the gas-phase dissociative ionization e⁻ + GeCpMe3 → GeCpMe2 + CH3⁺ + 2 e⁻ was studied in B2GP-PLYP-D3(BJ)//ωB97X-D3(BJ) (remark: not checked against measurements), where its 0 K thermochemical limit for the reaction equals 13.14 eV.

An O atom (bonded to 2 In and 1 Ga; 3.20 Å from the defect) at an O vacancy (charge 0; the missing O was bonded to 2 In, 1 Ga and 1 Zn; nearest metals Zn at 1.5 Å, Ga at 1.6 Å, In at 2.3 Å, In at 2.6 Å and Zn at 3.8 Å) in low-density amorphous InGaZnO₄ (5.53 g/cm³) was studied in LAK on r2SCAN geometries (remark: such values missed their lab check; a learned potential made the glass), where its ¹⁷O quadrupolar coupling constant C_Q equals 3.09 MHz.

the formation of Sn(SiCl₃)Cl₃ from SnCl₄ and SiCl₂ via gas-phase insertion was studied in CCSD(T)//ωB97X-D3(BJ), where its 298 K reaction enthalpy equals -180.4 kJ/mol.

Within r2SCAN with spin–orbit coupling + Boltzmann transport with a constant relaxation time, Ga2 N1 V3 (P4₁32, no. 213) (crystal structure from r2SCAN) (remark: the same calculation in r2SCAN missed its lab check on Hall coefficients for a constant mean free path; a lower, magnetic state may exist; the mean Hall coefficient's sign depends on the scattering that is assumed) is found to have a 295 K ordinary Hall coeff. (low field, − for electrons, + for holes) of -9.94 ×10⁻¹⁰ m³/C.

Within rev-vdW-DF2//r2SCAN+rVV10, iPrOH adsorbed on bare α-quartz SiO2(0001), closed by siloxane bridges (0.70 intact molecules per nm²) (remark: not checked against measurements) is found to have an E_slab+ads − E_slab − E_ads,free of -0.29 eV.

NH₂NH(a) → NH₂(a) + NH(a) on the tungsten (110) surface was studied in rev-vdW-DF2 (remark: not checked against measurements), where its ΔE of reaction with adsorbates at infinite separation equals -2.41 eV.

the reaction MoOF* → MoF* + O* on Mo(110) precovered with 8.9 C per nm² (1.12 nm² cell) was studied in rev-vdW-DF2 (remark: this method puts whole depositions too far uphill; the surface itself rearranges; the layer rearranges into a higher form than its reference, and a lower one may exist; an adsorbed state may be short-lived; the layer has a lower arrangement that the search missed; may include a further rebuilding of the surface), where its ΔE of reaction with adsorbates at infinite separation equals -0.89 eV.

Ti on Ga's site in zinc-blende GaAs (F-43m) was studied in DD-RSH-CAM (remark: this method missed its lab check on levels), where its PL FWHM (300 K, hole capture, initial charge -1) equals 0.19 eV.

Within harmonic transition-state theory on r2SCAN+rVV10//rev-vdW-DF2, the reaction CH3C(O)CC(CH3)O* → CH3C(O)CC(CH2)O* + H* on Ir(211) (remark: the same calculation in rev-vdW-DF2 missed its lab check on barriers; the barrier may be too low, as DFT didn't follow the whole path) is found to have a log10 of the forward rate constant in s⁻¹ at 200 °C of 4.1, a log10 of the forward rate constant in s⁻¹ at 300 °C of 5.5, a log10 of the forward rate constant in s⁻¹ at 400 °C of 6.5 and a 300 °C reverse rate constant per site at unit coverages, log10(k/s⁻¹) of 1.9.

Within DFT (r2SCAN), interstitial H (charge 0; as H on metal; nearest metals Ga at 1.8 Å, Ga at 2.5 Å, Zn at 2.7 Å, Zn at 3.1 Å and Zn at 3.3 Å) in amorphous In-Ga-Zn-O (In:Ga:Zn = 1:3:6) (remark: not checked against measurements; a learned potential made the glass; this form is never the stable one in HSE06) is found to have a standard deviation σ of the entire In, Ga and H hyperfine pattern in ESR of 20.2 mT, an RMS field spread σ_B of the whole In, Ga and H EPR hyperfine pattern about its center of gravity (largest single-nucleus contribution excluded) of 12.2 mT and a spin PR (fraction of the ~150-atom supercell) of 0.043.

Within rev-vdW-DF2, CHCHC(C)O on Ru(101̄5) is found to have a d_min(C–Ru), adsorbate C to surface Ru of 2.00 Å, a d_min(O–Ru), adsorbate O to surface Ru of 1.99 Å, a d_min(H–Ru), adsorbate H to surface Ru of 2.00 Å, a largest C-C bond length inside the adsorbate of 1.47 Å, a C–O bond length in the adsorbate of 1.33 Å and a d_max(C-H) within the adsorbate of 1.15 Å.

Within r2SCAN+rVV10, pseudomorphic Re on 1L-MoS₂ (remark: this method missed its lab check on wetting) is found to have a per-atom energy of deposited monolayer 1 relative to the unstrained bulk metal (negative if the film wets the substrate) of 3.71 eV, a differential formation energy per atom of monolayer 2 (reference: unstrained bulk metal) of -0.24 eV, a differential formation energy per atom of monolayer 3 (reference: unstrained bulk metal) of 1.02 eV, a change in surface free energy from the first ML at 0 K, with the metal chemical potential set to the bulk metal of 6.82 J m⁻² and an E_b(1 ML) = (E_slab + N E_atom − E_ML/slab)/N of 4.25 eV.

A surface Ru atom (bonded to 6 Al and 4 Ru, and to S of the adsorbate; 0.2 Å above the adsorbate-free surface's top heavy atom) beside intact adsorbed thiophene on bare (110) face of RuAl (adsorbate coverage of 1.00 per nm²) was studied in r2SCAN on r2SCAN+rVV10 geometries (remark: at best metastable, as a reacted form is lower), where its Bader atomic charge q(Ru) in the electronic ground state equals -1.45 e and its Q_Bader of Ru (final state, incl. core-hole charge) equals -1.34 e.

an O vacancy with added 2 F near the interface of amorphous HfO2 on monolayer WSe2 (z = 2.0 Å into amorphous HfO₂, with z = 0 at interface 1) was studied in r2SCAN+rVV10 (remark: one site in one model; not checked against measurements), where its total energy gain from adding 2 free F atoms, charge state 0 throughout equals 13.43 eV.

a parallel bilayer of MoS2 sliding from AbA BcB to AbA CaC stacking (under a vertical pressure of 2 GPa, sites lettered from the bottom, anions in capitals) was studied in DFT (LDA) (remark: not checked against measurements), where its line energy of a shear domain wall in the Frenkel-Kontorova model equals 1.435 eV/nm, its Frenkel-Kontorova tensile soliton energy equals 2.311 eV/nm and its FK-model width of a tensile domain boundary equals 4.30 nm.

a parallel bilayer of CdI2-type PbCl2 on InSe midway between AbbA BcA and AbbA CaB stacking (stacking listed bottom to top, anions in uppercase, layers strained to a common in-plane lattice constant) was studied in optB86b-vdW (remark: not checked against measurements; sensitive to the choice of valence shells), where its E_rel vs. AbbA BcA stacking equals 15.38 meV per unit cell and its van der Waals gap (distance between facing atomic planes) equals 3.096 Å.

An In atom (bonded to 6 O; to 5 O without the defect; 3.37 Å from the defect) at an O vacancy (charge 0; the missing O was bonded to 3 In and 1 Ga; nearest metals Ga at 1.6 Å, In at 1.8 Å, In at 2.4 Å, In at 2.7 Å and In at 3.4 Å) in amorphous In-Ga-Zn-O (In:Ga:Zn = 3:1:1) was studied in DFT (r2SCAN) (remark: such values missed their lab check, which had only other elements; a learned potential made the glass), where its ¹¹⁵In quadrupole coupling C_Q (eQV_zz/h) equals 202 MHz and its asymmetry parameter η of the electric field gradient tensor equals 0.63.

Si-C bond breaking in the Si(OH)₃-CH₂SiH₃ model cluster for SiC or SiCO (etch species: HF₂⁻, solvent: water) (1 further explicit water, etchant at 1 mol/L, associative path) was studied in ωB97M-V/SMD//B3LYP-D4 (remark: this method missed its lab check; B3LYP-D4 and ωB97M-V disagree, so the saddle may be misplaced; with so few waters the separated reactants lie too high, so the etchant seems too reactive), where its gas-phase electronic energy component of the Gibbs free energy of activation at 25 °C equals -4.8 kJ/mol, its continuum solvation contribution to ΔG‡ at 25 °C equals 84.8 kJ/mol, its ΔZPVE term in ΔG‡ (25 °C) equals 4.7 kJ/mol, its thermal enthalpy contribution to ΔG‡ at 25 °C equals -0.1 kJ/mol and its entropic barrier −TΔS‡ at 25 °C equals 50.4 kJ/mol.

surface-bound CH₃C(CH₂)CH₃ on aluminum-terminated θ-CuAl₂(001) was studied in detailed balance with unit sticking on r2SCAN+rVV10//rev-vdW-DF2 (remark: the same calculation in rev-vdW-DF2 missed its lab check on binding energies), where its log10 k_des(200 °C) in s⁻¹ equals 5.6, its log10 k_des(300 °C) in s⁻¹ equals 7.7 and its log10 k_des(400 °C) in s⁻¹ equals 9.1.

Be_Al at the 180° domain wall parallel to (101̄0) in hexagonal wurtzite AlN (zigzag inversion domain wall IDB*, defect charge -1, one defect in every 93 Å² of wall plane, wall held planar throughout its motion) was studied in PBEsol on r2SCAN+rVV10 geometries (remark: not checked against measurements), where its activation energy for motion of an equal area of pristine domain wall equals 2.868 eV.

Within hybrid DFT (HSE06), the point defect Pᵢ in 2H-WSe₂ (remark: a lower state may be missing; this method missed its lab check) is found to have a highest thermodynamically stable charge state of 0.00 e and a minimum stable charge state of -1 e.

Within DFT (r2SCAN), a single O₂ molecule in an interstitial position in amorphous 1:2 In-Ga oxide (void-adjacent site where it sits as triplet O₂ in charge state 0, neither O bonded to a metal, E_F at the CBM, relative to O₂ gas) (remark: a learned potential made the glass; not checked against measurements, and a related check on crystals missed; without dispersion; one site in one model) is found to have an E_form, charge state 0 of 1.42 eV, an E_form, charge state -1 of 0.22 eV and an E_form, charge state -2 of -0.31 eV.

Within r2SCAN with semicore states, an O atom (bonded to 3 In at 2.05 to 2.08 Å) in amorphous In-Zn-O with In:Zn = 5:1 (pristine, quenched model 1) (remark: such values missed their lab check; a learned potential made the glass) is found to have a ¹⁷O quadrupolar coupling constant C_Q of 6.17 MHz.

Within r2SCAN + Boltzmann transport with electron-phonon scattering, L12 ScPd₃ (remark: this method missed its lab check on Hall coefficients for a constant mean free path) is found to have a 295 K ordinary Hall coeff. (low field, − for electrons, + for holes) of 0.329 ×10⁻¹⁰ m³/C and a phonon-limited μ_H(295 K) of 3.0 cm2/V·s.